Computed values

r2SCAN ΔSCF on r2SCAN+rVV10 geometries gives a Cl atom (in Cl3Hf; bonded to Hf) of the adsorbed product of the step HfCl4 → HfCl3* + Cl* on bare Ru(0001) (coverage 0.99 per nm²) (remark: not checked against measurements; the product may have lower forms) a Cl 2p3/2 core-electron binding energy shift (ΔCEBE) relative to Cl bound to Hf in an isolated HfCl4 molecule once the adsorbate-free substrate's work function is added of -2.37 eV, an initial-state contribution to the Cl 2p3/2 core-level shift relative to Cl bonded to Hf in gas-phase HfCl4, with the work function of the adsorbate-free surface added of -0.39 eV and a core-hole screening part of the Cl 2p3/2 CLS relative to Cl bonded to Hf in an isolated HfCl4 molecule, with the pre-adsorption surface work function added to the binding energy of -1.98 eV.
r2SCAN+rVV10 predicts that a tetragonal P4mm BaTiO3(001) ferroelectric capacitor with Pt(001) electrodes under short-circuit boundary conditions (25 cation planes thick, ending in TiO2, fcc Pt strained to fit the film, abrupt single-domain model) (remark: not checked against measurements) has a second in-plane principal strain ε2 of the electrode lattice-matched to the film (tension positive) of 0.8 % and a maximum principal strain of the electrode matched to the film (tensile positive) of 0.8 %.
HSE predicts that hydrogen interstitial (H_i) in a-In-Ga-Zn-O with In:Ga:Zn = 3:1:2 (mean across samples, EF at CBM, reservoir ½H2) (remark: a learned potential made the glass; not checked against measurements) has a formation energy E^f[X^q] of the lowest-energy site, q = +1 of -1.30 eV and a formation energy at the most stable site in charge state -1 (hydride only at charge -1) of 0.80 eV.
r2SCAN+rVV10 on rescaled rev-vdW-DF2 geometries predicts that a single Cu-for-Mo substitution 1.5 Å under the terminating Si plane of Mo3Si(110) (Cu displaced from the lattice site after relaxation) (remark: the same calculation in rev-vdW-DF2 missed its lab check on pure metals) has a Cu_Mo defect formation energy with chemical potentials from solid Cu and solid Mo of 1.40 eV and a segregation energy relative to the equivalent site 4.1 Å below the surface (negative if this site is favored) of -0.45 eV.
HSE06 on r2SCAN geometries predicts that an O atom (bonded to 1 In and 3 Zn; 2.78 Å from the defect) at interstitial H (charge -1; as a hydroxyl; nearest metals In at 2.6 Å, In at 2.6 Å, Zn at 2.7 Å, Zn at 2.8 Å and Zn at 3.0 Å) in a-InGaZnO (In:Ga:Zn = 2:1:2) (remark: such values missed their lab check; a learned potential made the glass; it may ionize in a larger cell; metals trap two of the electrons, and in HSE06 such forms are almost never as stable as charge +1; includes a lasting rearrangement of the glass) has a ¹⁷O quadrupolar coupling constant C_Q of 1.65 MHz.
ωB97M-V//ωB97X-D3(BJ) predicts that gaseous NiCl(thf) (name: chloro(tetrahydrofuran)nickel) (remark: not checked against measurements; a ground state's spin is unsure) has an adiabatic electron affinity (anion is a weakly bound complex of fragments) of 0.24 eV.
r2SCAN-D4//ωB97X-D3(BJ) predicts that the gas-phase ligand exchange Cu(iPr-amd) + Al(CH3)2Cl → CuCl + Al(iPr-amd)(CH3)2 (iPr-amd: N,N'-diisopropylacetamidinate) (remark: not checked against measurements) has a molar reaction enthalpy ΔrH at T = 298 K of -86.8 kJ/mol.
HSE gives titanium at an interstitial site (Ti_i) in beta-silicon nitride (net spin moment: 2 μB for charge +2, 3 μB for charge +1) (remark: such values missed their lab check) a PL band width W(0 K) for electron capture by the +2 state of 0.52 eV and an emission bandwidth at 0 K for hole capture by a center of charge +1 of 0.53 eV.
rev-vdW-DF2 gives SiH2OH/t-MoSi2(112) (Si-terminated) a closest O(ads)–Si(surf) contact of 1.82 angstrom, a closest Si(ads)–Mo(surf) contact of 2.51 angstrom, a shortest bond from adsorbate Si to surface Si of 2.65 angstrom, an O–H bond length in the adsorbate of 0.98 angstrom, an O–Si bond length in the adsorbate of 1.89 angstrom and a Si–H bond length in the adsorbate of 1.50 angstrom.
r2SCAN+rVV10//rev-vdW-DF2 predicts that NiCl adsorbed at the Ni-terminated (100) face of δ-Ni2Si, with axes b < a < c (remark: the same calculation in rev-vdW-DF2 missed its lab check) has a formation energy referenced to solid Ni and gas-phase HCl and H2 of -1.45 eV.
r2SCAN+rVV10 gives the reaction RuO4 → RuO3* + O* at a full inhibitor layer of pyridine (bound by pyridine → C5H4N* + ½ H2; 4.5 per nm²), less one molecule per cell, on clean (100) surface of TiN (A = 1.78 nm² per cell) (remark: its electronic state is in doubt) a r‡(Ru–O) for the reacting atoms of 2.32 angstrom, a r‡(Ru–Ti) for the reacting atoms of 2.49 angstrom and a r‡(O–Ti) for the reacting atoms of 2.45 angstrom.
rev-vdW-DF2 predicts that Al(EtCp) adsorbed on Al/Ir-terminated IrAl(110) has a ΔE_ZPE upon adsorption of 0.04 eV, a net atoms-in-molecules (AIM) charge of the adsorbate of 1.17 e, a work function change upon adsorption at one adsorbate per 1.02 nm² of -0.90 eV and a maximum harmonic vibrational wavenumber of the adsorbate of 3154 cm-1.